Calculated properties

Ga2Al2N3As (P3m1), +3% biaxial strain in the (0001) plane by HSE06 hybrid DFT => electronic DOS in a window of about ±0.2 eV centered on the Fermi energy 0.056 states/eV per atom, E_strained − E_unstrained 20.84 meV/atom, mean biaxial stress (tension positive) 7.878 GPa
intermetallic HfIrCu (Cmcm), -1.6% isotropic strain within the (010) plane by vdW-DF3-opt1 => electronic DOS in a window of about ±0.2 eV centered on the Fermi energy 0.530 states/eV per atom, E_strained − E_unstrained 8.170 meV/atom, mean biaxial stress (tension positive) -4.811 GPa
intermetallic Zr₅Zn (P6̄2m), shear strain of +1.5% between the [11̄00] and [112̄0] directions by GGA-PBEsol => electronic DOS in a window of about ±0.2 eV centered on the Fermi energy 0.973 states/eV per atom, E_strained − E_unstrained 0.686 meV/atom, shear stress τ 0.682 GPa
SrRuIrAs₂ (strontium ruthenium iridium arsenide) (I4̄m2), constrained to the BaRuIrAs₂ lattice by rev-vdW-DF2 => electronic DOS in a window of about ±0.2 eV centered on the Fermi energy 0.418 states/eV per atom
intermetallic Mo₂WAl (P4/mmm), constrained to the Ti₂WAl lattice by MS2 => electronic DOS in a window of about ±0.2 eV centered on the Fermi energy 1.263 states/eV per atom, mean Fermi velocity ⟨vF⟩ 2.480 10⁵ m/s
intermetallic Sc₂CoAg (P4/mmm), at a pressure of 6 GPa by r²SCAN+SOC => electronic DOS in a window of about ±0.2 eV centered on the Fermi energy 0.549 states/eV per atom, highest spin magnetic moment among all atomic sites 1.241 Bohr magnetons, largest orbital moment magnitude on any atom 0.041 Bohr magnetons
BaLaZn2Ge2 (P-3m1), on the lattice of BaLaZn2Si2 by LAK => electronic DOS in a window of about ±0.2 eV centered on the Fermi energy 0.512 states/eV per atom
B19 TiPd, +2.4% biaxial strain parallel to (100), zero out-of-plane strain by r²SCAN+rVV10 => electronic DOS in a window of about ±0.2 eV centered on the Fermi energy 1.067 states/eV per atom, mean Fermi velocity ⟨vF⟩ 3.047 10⁵ m/s
intermetallic Rh₄GaAlSn₂ (Pmmm) by BLYP => electronic DOS in a window of about ±0.2 eV centered on the Fermi energy 0.347 states/eV per atom
MgNi (P4/mmm) by r²SCAN+SOC => electronic DOS in a window of about ±0.2 eV centered on the Fermi energy 0.374 states/eV per atom
Sc₄P₃Se (Pm3̄m) by GGA-PBEsol => electronic DOS in a window of about ±0.2 eV centered on the Fermi energy 0.205 states/eV per atom, Voigt–Reuss–Hill shear modulus 67.98 GPa, modulus of elasticity (Hill average) 167.3 GPa, elastic stiffness coefficient c11 238.4 GPa, elastic stiffness coefficient c12 35.83 GPa, elastic stiffness coefficient c44 51.80 GPa
intermetallic Ta₅Pt (Cmmm) by optB88-vdW => electronic DOS in a window of about ±0.2 eV centered on the Fermi energy 0.785 states/eV per atom
ZrNi₂Si₂ (zirconium nickel silicide) (I4/mmm) by GGA-PBEsol => electronic DOS in a window of about ±0.2 eV centered on the Fermi energy 0.591 states/eV per atom
BaRuIrGe₂ (barium ruthenium iridium germanide) (I4̄m2) by r²SCAN-L => electronic DOS in a window of about ±0.2 eV centered on the Fermi energy 0.419 states/eV per atom
AlGeTe₂ (R3̄m), constrained to the InGeTe₂ lattice by SCAN => electronic DOS in a window of about ±0.2 eV centered on the Fermi energy 0.387 states/eV per atom, mean Fermi velocity ⟨vF⟩ 7.567 10⁵ m/s
Ba₂P (barium phosphide) (I4₁/amd) by r²SCAN+SOC => electronic DOS in a window of about ±0.2 eV centered on the Fermi energy 0.675 states/eV per atom
RhPdO₂ delafossite, -2% strain applied along the [112̄0] axis by GGA-PBEsol => electronic DOS in a window of about ±0.2 eV centered on the Fermi energy 0.165 states/eV per atom, mean Fermi velocity ⟨vF⟩ 5.321 10⁵ m/s, E_strained − E_unstrained 1.952 meV/atom, tension-positive uniaxial stress -2.795 GPa
L10 ZnPt (P4/mmm) by HSE06 hybrid DFT => electronic DOS in a window of about ±0.2 eV centered on the Fermi energy 0.188 states/eV per atom, mean Fermi velocity ⟨vF⟩ 12.30 10⁵ m/s
TaV₂ Laves phase (Fd3̄m), -2% strain applied along the [110] axis by mBEEF => electronic DOS in a window of about ±0.2 eV centered on the Fermi energy 1.387 states/eV per atom, E_strained − E_unstrained 1.458 meV/atom, tension-positive uniaxial stress -2.293 GPa
Cs₂ZnF₅ (cesium zinc fluoride) (P4/mmm) by HSE06 hybrid DFT (remark: doubtful: the average over energy may be far from the value at the Fermi level itself, and can even change the other way) => electronic DOS in a window of about ±0.2 eV centered on the Fermi energy 0.674 states/eV per atom
BaIn2Ga2 (I4/mmm) by DFT-LDA => electronic DOS in a window of about ±0.2 eV centered on the Fermi energy 0.227 states/eV per atom
Y₄CNO₂ (I4/mmm), constrained to the Sc₄CNO₂ lattice by r2SCAN meta-GGA => electronic DOS in a window of about ±0.2 eV centered on the Fermi energy 0.164 states/eV per atom
intermetallic La₃CaMg₂ (P4/mmm) by HISS+SOC => electronic DOS in a window of about ±0.2 eV centered on the Fermi energy 0.720 states/eV per atom
intermetallic Mo₃Ni (Pm3̄n) by DFT-LDA => electronic DOS in a window of about ±0.2 eV centered on the Fermi energy 1.004 states/eV per atom, Voigt–Reuss–Hill shear modulus 117.1 GPa, modulus of elasticity (Hill average) 309.2 GPa, elastic stiffness coefficient c11 534.8 GPa, elastic stiffness coefficient c12 162.5 GPa, elastic stiffness coefficient c44 85.11 GPa